DFT results

1. TiN(100) (clean surface), reaction Ru(tmm)(CO)3 → Ru(tmm)(CO)2* + CO* (Ru(tmm)(CO)3 = tricarbonyl(trimethylenemethane)ruthenium) at a full inhibitor layer of benzenethiol (bound by PhSH → C6H5S* + ½ H2; 2.8 per nm²), 1.78 nm² cell, gas at 10 Pa: transition-state theory on optB88-vdW//r2SCAN+rVV10 (remark: not checked against measurements; a higher saddle may lie on the way; from a constrained structure, not a true saddle; its electronic state is in doubt; other bonds change too; with estimated vibrations) log10 of the rate constant from the adsorbed state in s⁻¹ at 250 °C 0.4
2. NiSi (Pnma), sodium diffusion via vacancies, on Si's site, paired with a vacancy of Si, axes b < a < c: optB86b-vdW on r2SCAN geometries (remark: not checked against measurements; activation energies built on it missed their lab check) migration energy along [010] 1.47 eV, Em (3D), upper bound 1.72 eV, highest saddle-point energy for solute jumps, relative to the most stable solute–vacancy pair 0.26 eV
3. otherwise adsorbate-free GaAs(110) surface, reaction H2(g) + CH3* → H* + CH4(g) (exchange with a surface group; the molecule's H atom bonds to the surface group's C atom, and the rest of the molecule stays on the surface) at a surface Ga atom, a neighbouring As bears H, 1.35 nm² cell: RPBE//r2SCAN+rVV10 (remark: not checked against measurements) barrier height referenced to the adsorbed state 1.49 eV, ETS relative to separated reactants 1.56 eV, barrier for the back reaction of the adsorbed products 1.65 eV, energetic span δE, max(Ej − Ei) with state j after state i, desorption included 1.56 eV
4. cyclo[C(CH)CHCHCHCHCH]_ads → cyclo[C(C)CHCHCHCHCH]_ads + H_ads at the molybdenum (110) surface: RPBE//rev-vdW-DF2 (remark: not checked against measurements) reaction energy with each species adsorbed separately -0.24 eV
5. wurtzite GaN with Zn on 16.7% of the cation sites and Ta on 8.33% of the cation sites, stress-free, one quasi-random Ga36Zn8Ta4N48 cell: r2SCAN+rVV10 (remark: not checked against measurements) open-circuit longitudinal sound velocity along the c axis 7.29 km s⁻¹
6. β-Si3N4(0001) covered with NH2 (6.0 nm⁻²) and NH (6.0 nm⁻²), band of the rock of NH2 bonded to Si (mixed with the bend of NH bonded to two Si; 7 modes per cell) at the reacting site before the step N-MoF5* + N2H4 → N-MoF4(NHNH2)* + HF (earlier: MoF6 binds at N-H and loses F as HF; one surface proton had also moved), 1.5 nm² cell: r2SCAN+rVV10 (remark: not checked against measurements; less sure, as it couples to atoms that were held) IR intensity per cell from the dynamic dipole normal to the surface 3.9 km/mol
7. a shorted capacitor of tetragonal (P4mm) BaTiO3 (001) between Ni-ended NiAl(001) electrodes, 16 cation planes thick, ending in TiO2 below and BaO above, CsCl-type NiAl strained to fit the film, abrupt single-domain model, polarized toward the top interface: LDA on r2SCAN+rVV10 geometries (remark: not checked against measurements; a band edge is near the Fermi level in r2SCAN+rVV10, so carriers may spill into the film) normal component of the electric field within the film (negative if directed against the polarisation) -0.2 MV/cm
8. bare (111)-oriented platinum surface, ordered monolayer of the thiol C12H26S (R-SH → RS* + ½ H2, R = dodecyl): rev-vdW-DF2 (remark: this kind of calculation missed its lab check) energetically most favorable coverage on a per-molecule basis (out of 3.75, 4.28 and 5) 3.75 molecules/nm²
9. gaseous CuCp(PF3), name: (cyclopentadienyl)(trifluorophosphine)copper: ωB97M-V//ωB97X-D3(BJ) P(3p) character of the attached electron's orbital at the anion's equilibrium geometry 60 %, F(2p) character of the attached electron's orbital at the anion's equilibrium geometry 21 %, P(3s) character of the attached electron's orbital at the anion's equilibrium geometry 4 %, Cu(3d) character of the attached electron's orbital at the anion's equilibrium geometry 4 %, residual weight of the relaxed anion's extra-electron orbital after projecting out the occupied free-atom shells 4 %, RMS radius of the excess-electron orbital in the relaxed anion 1.8 angstrom
10. single gas-phase pair of neutral S and Zr atoms, lowest electronic state found, spin-unrestricted: scalar-relativistic r2SCAN ⟨S^2⟩ at 1.8 Å separation 2.01, ⟨S^2⟩ at 2 Å separation 2.01
11. SiMe2(NMe2)2 adsorbed on bare Rh(111), coverage 1.01 per nm², intact: r2SCAN+rVV10 energy cost of deforming the surface to its adsorbed geometry 0.23 eV, adsorbate deformation energy 0.73 eV, adsorbate-surface interaction energy relative to the deformed fragments -3.08 eV, nonlocal correlation contribution to the adsorption energy (dispersion) -1.04 eV
12. BiPtSe (P213), r2SCAN structure: PBEsol areal ballistic conductance for transport normal to the (001) plane 0.378 ×10¹⁵ S/m², areal ballistic conductance for transport normal to the (110) plane 0.354 ×10¹⁵ S/m², areal ballistic conductance for transport normal to the (111) plane 0.363 ×10¹⁵ S/m²
13. RhI + I channel of gas-phase RhI2 dissociation: ωB97M-V//ωB97X-D3(BJ) (remark: not checked against measurements; a ground state's spin is unsure) BDE(0 K) 1.75 eV
14. Ge (P63/mmc), Hf substituting for Ge at the I3-type (T2) stacking fault on the (0001) plane, charge 0: r2SCAN (VASP) net atomic charge of Hf from Bader analysis, site nearest the fault plane 1.5 e, distance from Hf on the site closest to the fault plane to its nearest Ge neighbor 2.590 angstrom, distance of the Hf atom from its nominal position when occupying the site nearest the fault plane 0.03 angstrom, net atomic charge of Hf from Bader analysis, far from the fault 1.5 e, d_min(Hf–Ge) far from the fault 2.594 angstrom, off-center displacement of Hf far from the fault 0.01 angstrom
15. Mo(NMe2)4 adsorbed on bare RuO2(110), coverage 0.85 per nm², reacted: split into MoC6H18N3 (on O and Ru) and C2H6N (on Ru), 1 Mo-N and 1 C-H bonds opened and 1 N-H bond formed: vdW-DF2 (remark: the same calculation in r2SCAN+rVV10 missed its lab check; other products may be lower) reactive adsorption energy relative to the gas-phase molecule (negative = exothermic) -4.62 eV
16. MoNiP8 (P-31c), r2SCAN structure: r2SCAN + spin-orbit coupling + Boltzmann transport with a constant relaxation time (remark: the same calculation in r2SCAN missed its lab check on Hall coefficients for a constant mean free path; the mean Hall coefficient's sign depends on the scattering that is assumed) ordinary Hall coefficient for B ∥ a and ωcτ ≪ 1 at 295 K (RH < 0 for electrons) -26.0 ×10⁻¹⁰ m³/C, normal Hall coefficient at 295 K in a weak magnetic field parallel to c (negative for n-type conduction) -33.7 ×10⁻¹⁰ m³/C, orientationally averaged weak-field ordinary Hall coefficient at 295 K -28.6 ×10⁻¹⁰ m³/C
17. perovskite cell of 4 SrTiO3 units with 1 of its strontium atoms replaced by barium, stress-free, space group Pm, pseudocubic axes a ≤ b ≤ c, single domain at 0 K and fixed strain: r2SCAN+rVV10 with PBEsol's Born charges and ε∞ (remark: this method missed its lab check; a lower form of the perovskite cell exists; functionals disagree over twofold along one direction; the cell is polar, so this may be a frozen ferroelectric's response; omits the quantum motion that keeps real SrTiO3 non-polar) directionally averaged static relative permittivity εr 262, static dielectric constant along a 460, static permittivity εb 162, static relative permittivity along the c axis 162
18. gaseous WH2F2, name: difluorodihydridotungsten: ωB97M-V//ωB97X-D3(BJ) (remark: a ground state's spin is unsure) multiplicity of the most stable spin state 3
19. hydroxylated ZnO (wurtzite) (0001), 5.6 bridging OH/nm^2, reaction O-H* + In(NMe2)3 → O-In(NMe2)2* + HNMe2 (first ligand exchange), 1.08 nm² cell: r2SCAN+rVV10 (remark: the polar slab has an unscreened field) bond distance of the new In-O bond in the product state 2.13 angstrom
20. dehydrated surface of amorphous SiO2 bearing strained, exposed Si centers and 1.4 free OH groups per square nanometer, reaction Si2H6 → SiH2(SiH3)* + H* (opening one of the surface's Si-O bonds), 1.45 nm² cell, gas at 10 Pa: transition-state theory on optB88-vdW//r2SCAN+rVV10 (remark: r2SCAN+rVV10 missed its lab check on sticking probabilities; a lower, reacted state exists; one patch of a glass that a learned potential made; the product can fall back, so it assumes a further step that takes 1 s; the slab has a lower form) common logarithm of the net per-site reaction rate in s⁻¹ at 150 °C, competition from other reactions ignored 0.7, common logarithm of the net per-site reaction rate in s⁻¹ at 250 °C, competition from other reactions ignored 0.5, common logarithm of the net per-site reaction rate in s⁻¹ at 350 °C, competition from other reactions ignored 0.0, common logarithm of the net per-site reaction rate in s⁻¹ at 450 °C, competition from other reactions ignored -1.5
21. 3C-SiC (F-43m), Zn(Si), in its lowest form at each charge: DD-r2SCAN (remark: not checked against measurements) relaxation volume (charge state -2, electron reservoir at the VBM) 5.9 Å^3, Ω_rel for q = -2 with EF at the conduction-band minimum 6.5 Å^3, strain derivative of the defect formation energy, dE_f/dε, for biaxial tension in the (001) plane, q = -2, EF at the VBM -117 meV/%, strain coefficient of the formation energy for uniaxial stress along [110], tension positive, charge state q = -2, EF = VBM -62 meV/%
22. a-InGaZnO4, Zn atom (bonded to 3 O and 1 H; to 4 O without the defect; 2.00 Å from the defect) at an O vacancy holding one H (charge +1; as H on metal; the missing O was bonded to 1 In, 1 Ga and 1 Zn; nearest metals Ga at 1.7 Å, Zn at 2.1 Å, In at 2.3 Å, Zn at 2.8 Å and Zn at 3.0 Å): r2SCAN (remark: not checked against measurements; a learned potential made the glass; without the cell's charged background, about 0.2 eV higher per unit of positive charge; with the core hole its sign may differ) initial-state Zn 1s core-level binding energy shift relative to the Zn average in the defect-free film 0.84 eV, ΔEB(Zn 1s, initial state) with respect to the same site in the defect-free cell 0.82 eV
23. Co substituting for Si at the asymmetric 61.9° grain boundary (1 -5 5)/(-7 -1 1) (Σ17) in fluorite CoSi2, lowest arrangement found, 3.96 antisite atoms per nm²: r2SCAN + Landauer transport (remark: this method missed its lab check on pure metals' clean boundaries; may depend on the cell's size; without spin, though a magnetic state lies lower; may not be converged) AR 3.30 fΩ m², mean electron reflection probability for incidence from the (1 -5 5) grain 72.6 %, mean electron reflection probability for incidence from the (-7 -1 1) grain 72.3 %, area-normalized Landauer conductance 0.2196 ×10¹⁵ S/m²
24. charge-compensated Al/Ga co-doped polar orthorhombic Hf0.5Zr0.5O2 (Pca2_1) with Al on 3.12% and Ga on 3.12% of cation sites and vacancies on 1.56% of O sites, stress-free, one quasi-random Hf15Zr15AlGaO63 cell: PBEsol (remark: not checked against measurements) theoretical band gap (counting any defect levels) 3.58 eV
25. BuNH2 adsorbed on bare Ru(0001), coverage 0.99 per nm², intact: vdW-DF2 (remark: the same calculation in r2SCAN+rVV10 missed its lab check) electronic adsorption energy ΔE_ads, exothermic negative -1.21 eV
26. HfO2 (Pca21), S(O), on the 4a site with 3 Hf + 1 O neighbours at a mean 2.21 Å: G0W0 from r2SCAN + r2SCAN relaxation energies (remark: an unsure finite-size correction; the host's gap may be too narrow; not converged with the cell's size; not checked against measurements) transition level (+4/+2) above Ev 1.15 eV
27. gas-phase reaction ScCp2(tBu) → ScCp2 + tBu: a collision-limit estimate on PBE0-D3(BJ) (remark: not checked against measurements) log10(k∞,max/s⁻¹) at 200 °C 1.0, log10(k∞,max/s⁻¹) at 300 °C 4.4, log10(k∞,max/s⁻¹) at 400 °C 6.8
28. dissociative electron attachment to gas-phase InF(OH)2 producing InF(OH)⁻ and OH: B2GP-PLYP-D3(BJ)//ωB97X-D3(BJ) (remark: not checked against measurements) thermochemical reaction threshold ΔE(0 K) 0.62 eV
29. bare α-Al2O3(0001), F atom (bonded to C; one of 3 alike) of intact adsorbed CF4, coverage 0.73 per nm²: r2SCAN on r2SCAN+rVV10 geometries Bader atomic charge q(F) in the electronic ground state -0.65 e, Q_Bader of F (final state, incl. core-hole charge) 0.08 e, increase in the adsorbate's Bader electron population with the core hole (an overestimate of the charge transfer) 0.06
30. gaseous AsMe2(iPr), name: isopropyldimethylarsine: ωB97M-V//ωB97X-D3(BJ) As 4p character of the orbital vacated on vertical ionization 60 %, C 2p character of the orbital vacated on vertical ionization 16 %, As 4s character of the orbital vacated on vertical ionization 12 %, H 1s character of the orbital vacated on vertical ionization 10 %, RMS radius of the vertically ionized orbital 1.8 angstrom
31. gas-phase dissociative ionization e⁻ + LaCl2(NEtMe) → LaCl(NEtMe) + Cl⁺ + 2 e⁻: B2GP-PLYP-D3(BJ)//ωB97X-D3(BJ) (remark: not checked against measurements) thermochemical reaction threshold ΔE(0 K) 18.30 eV
32. 1T-PtSe2 monolayer, free-standing, with adjacent upper-face and lower-face Se vacancies at minimum separation and one In atom: rev-vdW-DF2 on r2SCAN+rVV10 geometries (remark: not checked against measurements; may not be converged; leaving the opening costs more) permeation barrier across the sheet, referenced to the lowest-energy site 0.91 eV